DFT results

Ba1 La11 (P-3m1, no. 164) by PBEsol -> bulk modulus 25 GPa
Au2 N3 Nb4 (R-3m, no. 166) by r2SCAN -> magnetic moment 0.00 μ_B/atom
Ni2 O4 Ti1 (Fd-3m, no. 227) by r2SCAN+U+rVV10 -> magnetic moment 0.57 μ_B/atom
Ir1 Ni40 Te32 (Pm, no. 6) by r2SCAN -> ρ 7.89 g/cm³, decomposition energy ΔEd (compound minus competing phases) 17 meV atom⁻¹, cohesion energy 3.80 eV per atom, electronic density of states at the Fermi level N(EF) 0.61 per eV per atom
Ge7 N32 Pb1 Sr32 (C2, no. 5) by r2SCANh -> mean atomic volume 18.3 Å3/atom
Mg2GeO4 (P4122), interstitial Cl by the study of a defect (r2SCAN, against HSE06's band edges) -> E_f(defect) at EF = (EV + EC)/2 for the most favorable chemical potentials 5.37 eV, chlorine interstitial defect formation energy relative to the pure element, with the Fermi level at midgap 4.17 eV
CsCa2PdSbO6 (C2/c) by r2SCAN+rVV10 -> formation enthalpy -2.07 eV per atom
filled skutterudite LaRu4As12 (Im-3) by r2SCAN -> bulk modulus 137 GPa
angelellite (Fe4O3(AsO4)2) by r2SCAN -> computed VBM–CBM gap 1.45 eV
Ca1 O1 (I4/m, no. 87) by r2SCAN -> G-modulus 54 GPa, Young's modulus (Y) 134 GPa; vs experimental value: Ca1 O1 (Fm-3m): Young's modulus = 200 GPa (ceramic); Ca1 O1 (lime, Fm-3m): shear modulus = 81.2 GPa (298 K)
Li6 Nb2 O7 (P-1, no. 2) by r2SCAN -> G-modulus 67 GPa, Young's modulus (Y) 165 GPa
Ge5 Sn1 (1-20) surface (P-1, no. 2) by r2SCAN+rVV10 (remark: may be polar) -> surface energy 1.18 J m-2
RbAsS3 (Immm) by r2SCAN+rVV10 -> ρ 3.05 g/cm³, decomposition energy ΔEd (compound minus competing phases) 55 meV atom⁻¹, cohesion energy 3.20 eV per atom
Ga1 Ni16 Si31 (R3m, no. 160) by r2SCAN -> G-modulus 48 GPa, Young's modulus (Y) 130 GPa
CaO2 (C2/c) by HSE06 -> computed VBM–CBM gap 5.32 eV
Li2Hg3Cd6SnTe4Se8 (P-4) by r2SCAN+rVV10 -> formation enthalpy -0.59 eV per atom
Pb1 Se4 Sr3 (I-43m, no. 217), As_Se by the study of a defect (r2SCAN+rVV10, against HSE06's band edges, with one trapped carrier's self-interaction removed) -> E_f(defect) at EF = (EV + EC)/2 for the most favorable chemical potentials 0.50 eV
Re3I5Cl4 (P21/m) by r2SCAN -> bulk modulus 5 GPa
ZnBe3Se4 (I-42m), (102) surface by r2SCAN+rVV10 -> ionization potential (IP) 6.18 eV
Gd1 O6 Rb3 Sc2 (P63/mcm, no. 193) by r2SCAN -> bulk modulus 97 GPa
Cd1 Mg2 Te3 (P42/mnm, no. 136) by r2SCAN+rVV10 -> magnetic moment 0.00 μ_B/atom
NiIrSi4 (P4/mmm) by r2SCAN -> mean atomic volume 14.1 Å3/atom
Ag2 Cs1 Se2 (I4/mmm, no. 139) by r2SCAN -> ρ 5.99 g/cm³, decomposition energy ΔEd (compound minus competing phases) 39 meV atom⁻¹, electronic density of states at the Fermi level N(EF) 0.67 per eV per atom
CoSbS3 (R-3) by HSE06 -> computed smallest direct gap 1.51 eV